Relaxed structures from a DFT study of interstitial O near the interface of amorphous Al2O3 on amorphous InGaZn4O7

They can include metastable forms and reference structures, such as a clean host or a free molecule. Learned potentials proposed many of the starting structures, and made any amorphous part.

A periodic cell (Al52Ga11In11O156Zn44, charge -2), relaxed in HSE06:
274
Lattice="11 0 0 0 11 0 0 0 25.5228" pbc="T T T"
O 2.177 0.285 0.037
Al 3.618 1.307 0.031
Zn 0.554 1.318 0.14
Zn 3.594 4.318 0.071
Zn 2.437 6.814 0.09
O 5.536 3.885 0.183
O 8.576 7.777 0.185
Al 10.7 4.588 0.303
Zn 5.089 8.65 0.313
Zn 10.558 7.901 0.442
Ga 6.632 0.496 0.472
In 7.57 5.854 0.639
O 6.993 9.727 0.556
O 3.195 8.775 0.72
Zn 8.621 2.286 1.407
O 3.011 5.61 1.415
O 5.995 7.224 1.405
O 3.969 1.849 1.688
O 10.443 1.552 1.811
O 6.866 1.339 2.097
O 7.782 3.96 2.065
O 10.879 4.484 2.088
O 0.792 7.626 2.139
In 7.734 8.462 2.097
In 5.74 3.188 2.266
Zn 4.463 6.534 2.37
Zn 1.351 5.761 2.498
Zn 2.341 8.861 2.524
O 8.592 6.579 2.56
Zn 10.706 10.896 2.771
Ga 3.052 0.953 3.031
O 9.513 9.373 2.957
O 1.68 10.661 3.042
Zn 0.336 2.814 3.126
O 4.87 4.876 3.303
In 8.923 4.824 3.631
Zn 10.464 7.712 3.579
O 3.774 7.922 3.607
O 6.941 9.58 3.637
Zn 6.302 0.637 3.849
O 2.177 2.444 3.779
O 4.391 0.02 3.853
O 5.572 2.538 4.354
O 1.941 5.479 4.41
Zn 5.267 8.94 4.431
In 3.414 3.88 4.615
Ga 8.63 10.01 4.591
O 10.213 3.413 4.666
O 10.271 0.165 4.777
Zn 5.754 5.708 4.836
O 0.902 8.388 4.908
O 9.931 6.311 5.02
Zn 2.59 7.328 5.068
Zn 1.042 10.337 5.111
O 7.572 5.005 5.289
O 7.666 0.417 5.367
O 6.341 7.359 5.564
Zn 4.239 0.462 5.739
In 0.381 4.849 5.718
O 8.915 8.632 5.781
Ga 8.119 6.857 5.909
Zn 9.414 1.524 5.954
O 4.625 4.627 6.076
O 2.382 0.205 6.205
In 6.442 3.21 6.183
O 5.08 9.735 6.192
In 10.724 7.965 6.63
O 1.788 3.582 6.653
O 3.24 7.723 6.843
Zn 6.616 10.799 6.918
O 5.357 1.452 7.021
Zn 1.506 1.654 7.035
O 8.187 2.459 7.152
Zn 5.318 8.132 7.241
O 0.544 6.168 7.404
Zn 2.741 9.576 7.468
O 10.69 1.461 7.607
O 0.741 9.432 7.583
O 8.727 6.914 7.734
Zn 4.672 5.116 7.967
O 6.247 4.046 8.182
Zn 2.311 6.786 8.236
O 6.745 9.63 8.447
Ga 1.964 3.829 8.515
O 5.594 6.751 8.545
Zn 4.236 1.189 8.6
Zn 9.709 2.865 8.569
Zn 0.043 10.838 8.679
Zn 7.001 2.39 8.822
O 2.535 2.106 8.87
Zn 7.298 5.628 8.854
O 3.826 10.302 8.925
Zn 10.234 5.732 8.955
O 3.099 5.122 9.09
In 8.311 8.514 9.164
O 0.376 4.02 9.385
O 8.776 4.473 9.367
O 9.488 10.13 9.687
O 5.699 1.407 9.935
O 2.357 7.732 9.859
O 8.557 2.05 10.094
Zn 5.681 10.232 10.102
O 10.452 7.117 10.282
O 1.168 10.968 10.286
O 7.536 7.083 10.427
Zn 5.521 7.253 10.418
In 2.839 9.603 10.703
Ga 8.541 0.364 10.813
In 2.157 1.687 10.995
Ga 8.426 3.686 11.145
Ga 1.095 7.258 11.077
O 4.754 8.825 11.238
Zn 3.475 5.086 11.306
Ga 5.406 2.468 11.413
O 3.704 3.167 11.393
O 6.607 3.892 11.381
Zn 0.393 4.419 11.367
Zn 10.763 9.957 11.423
O 7.175 10.348 11.358
O 3.529 0.309 11.788
Zn 8.976 6.95 11.766
O 9.599 4.946 11.876
O 1.708 5.756 12.042
O 4.965 6.129 11.969
O 1.197 8.812 12.042
O 0.702 2.671 12.086
O 9.761 0.421 12.155
O 9.414 8.666 12.639
Zn 6.478 5.285 12.84
O 8.495 2.666 12.918
Zn 4.764 7.856 13.007
O 5.66 1.623 13.13
Ga 10.211 1.965 13.076
Zn 7.737 9.585 13.06
Al 4.138 0.528 13.405
O 8.019 6.243 13.647
Zn 0.011 8.587 13.724
O 3.015 7.531 13.846
Zn 9.698 5.295 13.855
Al 2.045 6.053 14.067
O 6.358 8.348 14.098
O 3.178 1.675 14.198
Ga 7.15 2.398 14.152
Zn 1.577 2.737 14.193
Zn 4.357 3.205 14.232
O 2.807 4.432 14.219
O 0.256 1.236 14.311
O 0.262 6.7 14.257
O 4.226 9.991 14.33
O 10.662 3.789 14.435
O 6.21 4.043 14.38
O 7.204 10.651 14.624
O 1.249 9.665 14.809
Al 2.847 8.919 14.915
Al 7.557 7.34 15.011
Al 5.767 9.811 15.314
Al 0.357 0.042 15.517
O 7.873 1.879 15.775
O 9.006 7.895 15.861
O 9.72 10.438 15.927
Al 8.102 0.155 16.032
O 1.861 5.949 15.967
Al 5.966 4.804 16.102
O 4.393 5.682 16.069
Al 0.298 6.741 16.091
O 4.609 3.212 16.245
Al 10.893 3.84 16.16
Al 3.038 4.443 16.221
O 6.788 6.418 16.245
O 1.601 3.27 16.313
O 5.375 0.203 16.543
O 3.145 8.341 16.519
O 10.21 5.478 16.63
O 6.241 8.881 16.724
O 7.531 4.203 16.886
O 0.818 0.718 16.963
O 0.384 8.223 17.045
Al 9.785 8.995 16.968
Al 4.913 1.752 17.273
O 9.902 2.995 17.26
Al 8.036 2.583 17.501
Al 3.582 6.555 17.454
Al 1.706 1.984 17.596
Al 8.692 5.317 17.585
O 7.722 10.967 17.737
Al 6.541 7.516 17.87
Al 2.032 8.715 17.858
O 3.318 1.408 17.982
O 3.137 4.777 17.995
Al 5.923 10.149 18.076
O 6.274 2.526 18.19
O 7.865 6.532 18.541
O 5.063 6.702 18.515
O 2.39 7.201 18.625
O 9.549 9.451 18.672
O 1.793 10.178 18.728
O 4.193 9.458 18.758
O 8.86 1.883 19.022
O 1.151 2.954 18.963
Al 10.257 3.053 19.117
Al 3.413 0.002 19.154
Al 8.895 0.124 19.197
O 9.21 4.545 19.163
O 6.501 8.83 19.2
O 5.302 0.483 19.276
Al 2.562 4.215 19.538
Al 5.795 3.118 19.755
O 4.003 3.135 20.143
O 6.462 4.745 20.086
O 1.147 5.306 20.072
Al 5.193 5.983 20.125
Al 9.991 8.507 20.073
Al 8.187 5.623 20.152
O 10.65 0.282 20.331
Al 2.007 6.997 20.345
O 0.705 8.392 20.26
Al 4.98 8.74 20.283
Al 1.113 10.169 20.39
O 9.329 6.995 20.477
O 7.827 10.918 20.61
O 3.581 5.566 20.666
O 2.546 0.233 20.755
Al 6.156 0.408 20.816
O 10.549 3.035 20.969
O 3.281 8.284 20.993
O 6.003 2.142 21.231
O 5.788 7.236 21.197
Al 0.568 4.391 21.424
O 5.278 10.044 21.542
Al 10.746 1.437 21.702
O 9.489 9.181 21.66
Al 4.337 2.625 21.849
O 8.356 5.562 22.034
O 2.165 3.799 22.073
O 1.818 6.584 22.156
Al 9.005 7.318 22.183
Al 8.433 10.527 22.236
O 0.915 10.106 22.406
Al 2.379 0.284 22.514
Al 3.272 5.336 22.518
O 9.258 1.169 22.603
Al 2.979 8.069 22.713
O 3.967 1.159 22.764
O 1.117 1.613 22.918
O 4.699 4.079 22.861
O 6.847 0.317 23.023
O 10.767 4.838 22.968
Al 5.943 7.266 23.031
O 7.627 7.918 23.037
O 4.185 6.827 23.221
Al 8.947 4.605 23.34
O 10.402 7.502 23.289
Al 5.074 10.567 23.293
O 7.55 3.408 23.431
Al 10.609 9.315 23.376
Al 7.875 1.683 23.548
O 3.262 9.85 23.471
Al 0.767 6.368 23.622
Al 1.663 3.242 23.757
O 8.968 9.955 23.905
Al 6.039 4.248 24.01
O 5.746 8.898 24.042
O 2.308 5.095 24.14
O 6.509 5.91 24.225
O 1.893 7.899 24.16
Al 7.705 8.893 24.539
O 2.996 2.702 24.787
Al 2.107 9.561 24.972
O 5.041 0.395 25.063
O 0.383 3.153 25.067
O 9.079 4.767 25.124
O 0.289 9.548 25.104
O 8 1.488 25.274
O 0.375 6.156 25.416

A periodic cell (Al52Ga11In11O156Zn44, charge +1, net moment 1 μB), relaxed in HSE06:
274
Lattice="11 0 0 0 11 0 0 0 25.5228" pbc="T T T"
Zn 3.482 4.359 0.028
Zn 0.644 1.461 0.132
O 5.377 3.686 0.051
O 8.536 7.726 0.22
Al 10.576 4.617 0.378
Zn 2.211 6.918 0.381
Zn 5.071 8.682 0.382
Ga 6.638 0.464 0.513
Zn 10.484 7.829 0.545
In 7.508 5.842 0.626
O 6.998 9.694 0.604
O 3.176 8.824 0.803
Zn 8.631 2.297 1.363
O 2.973 5.576 1.45
O 6 7.21 1.445
O 3.963 1.73 1.5
O 10.47 1.559 1.782
O 7.734 4 1.995
O 6.893 1.356 2.105
In 5.671 3.139 2.149
In 7.736 8.454 2.149
O 10.781 4.478 2.167
O 0.856 7.548 2.155
Zn 4.443 6.506 2.364
Zn 1.335 5.664 2.59
O 8.686 6.631 2.649
Zn 2.353 8.849 2.626
Zn 10.709 10.861 2.661
Ga 3.089 0.932 2.903
O 9.537 9.365 2.943
O 1.676 10.668 2.958
Zn 0.345 2.757 3.136
O 4.899 4.842 3.247
In 8.927 4.793 3.608
Zn 10.442 7.666 3.563
O 3.805 7.885 3.631
O 2.209 2.421 3.686
O 6.988 9.649 3.686
Zn 6.275 0.622 3.819
O 4.373 10.967 3.792
O 5.438 2.495 4.271
Zn 5.299 8.919 4.421
In 3.452 3.832 4.55
O 1.96 5.429 4.45
Ga 8.691 10.049 4.607
O 10.296 0.18 4.728
O 10.23 3.341 4.715
Zn 5.788 5.694 4.768
O 0.927 8.373 4.87
Zn 1.063 10.334 5.029
O 9.954 6.257 5.072
Zn 2.611 7.287 5.082
O 7.574 4.929 5.247
O 7.681 0.487 5.403
O 6.388 7.334 5.512
Zn 4.204 0.413 5.676
Zn 9.617 1.655 5.841
In 0.403 4.815 5.757
O 8.96 8.63 5.75
Ga 8.16 6.843 5.872
O 4.63 4.629 6.034
In 6.324 3.178 6.076
O 2.36 0.172 6.191
O 5.111 9.723 6.172
In 10.764 7.939 6.607
O 1.801 3.555 6.686
O 3.27 7.719 6.84
Zn 6.596 10.811 6.919
O 5.299 1.448 6.95
O 8.055 2.233 6.954
Zn 1.565 1.631 7.073
Zn 5.33 8.107 7.197
O 0.596 6.15 7.43
Zn 2.741 9.564 7.468
O 10.7 1.505 7.603
O 0.749 9.394 7.608
O 8.757 6.917 7.705
Zn 4.763 5.115 7.925
O 6.376 4.034 8.067
Zn 2.362 6.787 8.244
Ga 2.054 3.842 8.521
O 5.665 6.744 8.506
O 6.785 9.672 8.456
Zn 4.267 1.172 8.571
Zn 0.051 10.82 8.656
Zn 7.056 2.422 8.825
Zn 9.999 2.835 8.795
Zn 7.395 5.642 8.788
O 2.589 2.113 8.884
O 3.854 10.3 8.902
Zn 10.302 5.736 8.962
O 3.204 5.125 9.082
In 8.357 8.535 9.108
O 8.873 4.42 9.27
O 0.507 4.017 9.484
O 9.514 10.148 9.706
O 5.729 1.448 9.901
O 2.436 7.733 9.865
O 8.609 2.054 10.057
Zn 5.742 10.258 10.1
O 1.204 0.008 10.249
O 10.501 7.136 10.264
O 7.59 7.091 10.376
Zn 5.571 7.287 10.373
In 2.889 9.635 10.685
Ga 8.596 0.388 10.845
In 2.188 1.718 10.99
Ga 8.461 3.699 11.119
Ga 1.138 7.296 11.053
Zn 3.518 5.141 11.237
O 4.81 8.858 11.219
O 6.644 3.929 11.301
Ga 5.441 2.498 11.384
Zn 10.826 10.014 11.403
O 7.188 10.446 11.401
O 3.743 3.214 11.461
Zn 0.466 4.449 11.459
Zn 9.022 7.006 11.715
O 3.542 0.345 11.802
O 9.629 4.964 11.818
O 4.993 6.179 11.936
O 1.245 8.85 12.019
O 1.761 5.821 12.059
O 9.848 0.486 12.161
O 0.776 2.687 12.168
O 9.452 8.707 12.618
Zn 6.523 5.344 12.759
O 8.492 2.668 12.877
Zn 4.773 7.893 12.977
Zn 7.78 9.608 13.036
O 5.681 1.677 13.119
Ga 10.228 2.025 13.142
Al 4.168 0.583 13.408
O 8.045 6.305 13.598
Zn 0.06 8.629 13.678
Zn 9.707 5.358 13.791
O 3.058 7.612 13.898
Al 2.055 6.152 14.038
Ga 7.155 2.469 14.123
Zn 4.358 3.319 14.082
O 6.382 8.369 14.1
O 3.239 1.731 14.249
Zn 1.613 2.745 14.152
O 2.781 4.509 14.223
O 0.259 6.73 14.229
O 6.235 4.125 14.311
O 4.272 10.047 14.338
O 10.567 3.798 14.37
O 0.223 1.316 14.454
O 7.279 10.656 14.622
O 1.268 9.684 14.803
Al 7.612 7.371 14.979
Al 2.89 9 14.966
Al 5.832 9.809 15.254
Al 0.415 0.043 15.56
O 7.812 1.922 15.783
O 9.085 7.9 15.847
Al 8.164 0.22 16.002
Al 5.933 4.835 16.047
O 4.391 5.781 16.011
O 1.869 6.109 15.972
O 9.769 10.495 16.001
O 4.677 3.328 16.15
Al 10.8 3.847 16.09
Al 3.001 4.532 16.121
Al 0.231 6.797 16.066
O 1.536 3.326 16.22
O 6.886 6.411 16.239
O 5.42 0.219 16.531
O 10.146 5.489 16.579
O 3.19 8.569 16.638
O 6.337 8.899 16.7
O 7.439 4.2 16.936
O 1.058 0.534 17.04
Al 9.768 9.026 16.991
Al 4.968 1.857 17.081
O 0.378 8.276 17.092
O 9.901 2.915 17.205
Al 3.523 6.569 17.418
Al 1.686 2.051 17.471
Al 8.02 2.612 17.529
Al 8.565 5.427 17.511
O 7.775 10.962 17.729
O 3.376 1.61 17.823
Al 6.434 7.471 17.82
O 3.046 4.826 17.884
Al 1.949 8.79 17.908
Al 6.119 10.236 17.96
O 6.247 2.395 18.243
O 5.043 6.558 18.453
O 7.807 6.624 18.581
O 2.45 7.298 18.644
O 9.525 9.443 18.704
O 1.138 2.97 18.87
O 8.877 1.875 19.036
O 9.168 4.56 19.047
O 2.25 10.159 19.024
Al 3.448 0.435 19.106
Al 10.251 3.087 19.055
O 5.99 8.823 19.096
O 5.166 0.145 19.243
Al 8.937 0.126 19.238
Al 2.525 4.244 19.423
Al 5.75 3.125 19.773
O 3.993 3.304 20.015
O 1.15 5.312 20.037
O 6.493 4.71 20.093
Al 8.209 5.602 20.14
Al 5.197 5.923 20.099
Al 10.009 8.482 20.088
O 0.74 8.425 20.208
Al 2.068 6.969 20.349
O 10.726 0.238 20.37
O 9.388 6.946 20.475
O 3.553 5.654 20.642
Al 5.029 8.637 20.583
Al 1.163 10.109 20.602
O 7.758 10.838 20.562
O 3.022 1.258 20.65
Al 6.093 0.344 20.834
O 10.543 3.04 20.893
O 3.309 8.323 21.011
O 5.745 2.022 21.169
O 5.85 7.164 21.215
O 2.419 0.178 21.329
Al 0.586 4.367 21.376
O 9.452 9.135 21.65
O 5.238 10.029 21.639
Al 10.694 1.468 21.694
Al 3.996 2.55 21.777
O 2.182 3.727 22.028
O 8.397 5.508 22.016
O 1.807 6.619 22.143
Al 9.026 7.268 22.192
Al 8.411 10.478 22.233
O 9.188 1.13 22.526
Al 3.27 5.305 22.495
O 0.885 10.023 22.608
O 4.624 4.011 22.78
Al 2.982 8.025 22.77
O 6.824 0.272 22.999
O 0.921 1.694 23.005
O 10.821 4.739 22.961
Al 2.177 0.326 23.108
Al 5.961 7.157 23.101
O 7.64 7.821 23.077
O 3.816 1.256 23.166
O 4.198 6.775 23.177
Al 8.944 4.545 23.338
O 10.407 7.446 23.309
O 7.528 3.353 23.387
Al 5.074 10.462 23.407
Al 7.851 1.633 23.546
Al 10.572 9.239 23.531
O 3.316 9.712 23.546
Al 0.806 6.34 23.663
Al 1.445 3.369 23.773
Al 5.966 4.138 23.934
O 8.937 9.912 23.922
O 2.233 5.091 24.076
O 5.779 8.805 24.098
O 6.441 5.795 24.242
O 1.917 7.799 24.238
Al 7.683 8.837 24.572
O 2.639 2.759 24.97
Al 2.095 9.453 25.007
O 2.125 0.29 25.076
O 5.069 0.273 25.099
O 0.152 3.209 25.079
O 9.01 4.812 25.101
Al 3.669 1.385 25.218
O 0.277 9.423 25.238
O 7.984 1.453 25.266
O 0.325 6.125 25.455

A periodic cell (Al52Ga11In11O155Zn44), relaxed in r2SCAN:
273
Lattice="11 0 0 0 11 0 0 0 25.5228" pbc="T T T"
Zn 3.525 4.382 0.037
O 5.44 3.745 0.08
Zn 0.637 1.401 0.225
O 8.544 7.689 0.199
Al 10.6 4.572 0.396
Zn 2.203 6.923 0.435
Zn 5.082 8.626 0.378
Ga 6.647 0.437 0.559
In 7.502 5.776 0.626
Zn 10.479 7.789 0.611
O 7.011 9.667 0.592
O 3.207 8.808 0.826
Zn 8.641 2.261 1.441
O 5.993 7.155 1.422
O 3.989 1.75 1.521
O 2.981 5.557 1.465
O 10.456 1.527 1.834
O 7.739 3.961 2.027
O 6.898 1.333 2.143
In 7.737 8.399 2.142
In 5.667 3.131 2.208
O 10.803 4.441 2.182
O 0.88 7.523 2.164
Zn 4.444 6.49 2.392
Zn 1.347 5.625 2.62
O 8.726 6.587 2.606
Zn 2.351 8.864 2.673
O 1.706 10.684 2.772
Zn 10.77 10.835 2.776
Ga 3.086 0.92 2.908
O 9.542 9.342 2.942
Zn 0.351 2.717 3.185
O 4.894 4.834 3.29
In 8.95 4.774 3.626
Zn 10.466 7.658 3.583
O 3.794 7.873 3.64
O 2.217 2.408 3.708
O 6.945 9.56 3.652
O 4.392 10.96 3.784
Zn 6.305 0.595 3.856
O 5.462 2.483 4.359
Zn 5.252 8.943 4.435
O 1.969 5.421 4.469
In 3.458 3.797 4.645
Ga 8.655 10.005 4.58
O 10.213 3.317 4.718
O 10.3 0.151 4.773
Zn 5.753 5.726 4.801
O 0.928 8.368 4.867
O 9.971 6.251 5.073
Zn 2.599 7.269 5.091
O 7.684 0.429 5.339
O 7.572 4.983 5.256
Zn 0.928 10.283 5.405
Zn 4.287 0.536 5.647
O 6.364 7.357 5.559
O 8.947 8.606 5.743
In 0.394 4.781 5.763
Zn 9.454 1.58 5.892
Ga 8.141 6.837 5.896
O 4.663 4.648 6.076
O 2.451 0.231 6.178
In 6.459 3.222 6.162
O 5.06 9.761 6.195
In 10.744 7.894 6.629
O 1.873 3.563 6.657
O 3.289 7.725 6.83
Zn 6.646 10.808 6.894
O 5.397 1.458 7
Zn 1.575 1.647 7.052
O 8.216 2.455 7.132
Zn 5.399 8.151 7.229
O 0.623 6.135 7.44
O 0.768 9.509 7.418
Zn 2.904 9.603 7.386
O 10.74 1.491 7.572
O 8.784 6.91 7.717
Zn 4.708 5.126 7.955
O 6.276 4.047 8.188
Zn 2.387 6.798 8.226
O 6.783 9.611 8.403
Zn 9.738 2.872 8.526
Ga 2.012 3.852 8.516
O 5.622 6.762 8.53
Zn 4.279 1.207 8.563
Zn 0.082 10.854 8.627
Zn 7.037 2.371 8.782
Zn 7.321 5.632 8.848
O 2.608 2.138 8.889
Zn 10.28 5.722 8.946
O 3.888 10.324 8.916
O 3.153 5.139 9.125
In 8.382 8.522 9.155
O 8.822 4.482 9.318
O 0.431 4.008 9.411
O 9.547 10.168 9.674
O 2.38 7.773 9.827
O 5.729 1.421 9.919
O 8.6 2.069 10.066
Zn 5.727 10.244 10.051
O 1.201 0.005 10.236
O 10.449 7.185 10.207
O 7.55 7.085 10.41
Zn 5.54 7.302 10.384
In 2.879 9.644 10.686
Ga 8.592 0.397 10.808
In 2.179 1.733 10.977
Ga 1.091 7.308 11.02
Ga 8.462 3.71 11.094
Zn 3.489 5.145 11.22
O 4.793 8.868 11.236
O 6.64 3.945 11.319
O 7.214 10.365 11.314
Ga 5.45 2.51 11.371
Zn 0.444 4.435 11.369
Zn 10.819 10.031 11.389
O 3.748 3.226 11.508
Zn 9.007 6.976 11.716
O 3.518 0.355 11.81
O 9.637 4.983 11.815
O 4.958 6.177 11.938
O 1.717 5.824 12.023
O 1.218 8.85 12.014
O 0.758 2.703 12.149
O 9.806 0.463 12.176
O 9.428 8.685 12.594
Zn 6.509 5.357 12.737
O 8.493 2.698 12.88
Zn 4.745 7.882 12.98
Zn 7.771 9.601 12.997
O 5.687 1.663 13.109
Ga 10.217 2.024 13.118
Al 4.156 0.593 13.412
O 8.037 6.283 13.592
Zn 0.023 8.641 13.659
Zn 9.7 5.333 13.776
O 3.017 7.602 13.869
Zn 4.341 3.349 14.011
Al 2.007 6.145 13.997
Ga 7.143 2.481 14.107
Zn 1.603 2.757 14.147
O 6.354 8.346 14.092
O 2.767 4.519 14.199
O 0.22 6.741 14.205
O 3.239 1.751 14.264
O 6.219 4.14 14.299
O 4.238 10.032 14.308
O 0.234 1.308 14.41
O 10.591 3.803 14.372
O 7.28 10.62 14.586
O 1.228 9.675 14.796
Al 2.857 8.991 14.936
Al 7.604 7.364 14.95
Al 5.804 9.807 15.217
Al 0.384 0.053 15.542
O 7.81 1.925 15.761
O 9.05 7.939 15.822
O 1.828 6.086 15.941
Al 8.104 0.212 15.993
Al 5.912 4.855 16.029
O 4.389 5.827 15.996
Al 0.202 6.795 16.042
O 9.735 10.528 16.013
O 4.641 3.373 16.127
Al 10.806 3.857 16.096
Al 2.995 4.548 16.107
O 1.543 3.32 16.231
O 6.926 6.418 16.257
O 5.442 0.295 16.391
O 10.104 5.499 16.562
O 3.153 8.54 16.607
O 6.19 8.921 16.709
O 7.386 4.192 16.948
O 1.036 0.537 17.019
Al 4.929 1.877 17.014
Al 9.751 9.042 16.975
O 0.348 8.267 17.083
O 9.885 2.914 17.189
Al 3.533 6.612 17.407
Al 1.701 2.028 17.488
Al 8.004 2.609 17.506
Al 8.502 5.459 17.474
O 7.694 10.948 17.724
O 3.387 1.599 17.827
Al 6.44 7.543 17.846
O 3.059 4.861 17.876
Al 1.924 8.788 17.886
Al 5.952 10.293 17.957
O 6.207 2.345 18.22
O 5.04 6.64 18.463
O 7.802 6.659 18.595
O 2.443 7.309 18.64
O 9.511 9.448 18.695
O 1.126 2.982 18.862
Al 3.614 0.276 19.011
O 8.852 1.869 19.018
Al 10.231 3.091 19.038
O 9.138 4.559 19.016
O 2.203 10.167 18.973
O 6.062 8.915 19.146
Al 8.871 0.116 19.189
Al 2.51 4.248 19.397
Al 5.722 3.138 19.722
O 3.973 3.311 19.998
O 1.151 5.323 20.036
O 6.476 4.723 20.062
Al 8.215 5.604 20.129
Al 5.198 5.961 20.095
Al 10.023 8.464 20.062
O 0.75 8.428 20.21
O 10.747 0.247 20.378
Al 2.074 6.982 20.352
O 9.435 6.914 20.465
Al 1.182 10.129 20.532
O 3.116 1.177 20.582
O 3.561 5.67 20.645
Al 5.035 8.7 20.579
O 7.817 10.859 20.608
O 10.531 3.054 20.883
O 3.323 8.338 21.026
O 5.745 2.041 21.116
Al 6.28 0.417 21.197
O 5.855 7.204 21.207
O 2.452 0.121 21.314
Al 0.588 4.372 21.376
O 9.474 9.101 21.625
O 5.23 10.094 21.642
Al 10.741 1.484 21.68
Al 3.973 2.528 21.737
O 2.194 3.721 22.012
O 8.394 5.509 22.008
O 1.809 6.627 22.151
Al 9.05 7.272 22.181
Al 8.554 10.476 22.24
Al 3.287 5.295 22.494
O 9.262 1.14 22.572
O 0.884 10.025 22.656
O 4.636 3.99 22.765
Al 2.977 8.014 22.785
O 6.87 0.333 22.969
O 0.974 1.701 22.979
O 10.824 4.729 22.969
Al 2.186 0.308 23.094
O 3.854 1.206 23.137
Al 5.975 7.161 23.083
O 7.656 7.833 23.06
O 4.209 6.77 23.183
Al 8.95 4.55 23.335
O 10.416 7.434 23.33
O 7.548 3.336 23.384
Al 5.004 10.457 23.439
Al 7.936 1.642 23.607
Al 10.623 9.212 23.607
O 3.308 9.695 23.573
Al 0.819 6.326 23.688
Al 1.487 3.345 23.784
Al 5.977 4.131 23.923
O 8.971 9.903 23.929
O 2.242 5.083 24.071
O 5.781 8.82 24.08
O 6.479 5.79 24.194
O 1.92 7.79 24.27
Al 7.702 8.82 24.569
O 2.745 2.779 24.921
O 2.139 0.3 25.093
O 5.091 0.281 25.108
O 0.223 3.161 25.114
O 9.031 4.756 25.109
Al 2.107 9.45 25.059
Al 3.683 1.378 25.262
O 8.013 1.42 25.315
O 0.29 9.402 25.307
O 0.328 6.096 25.471
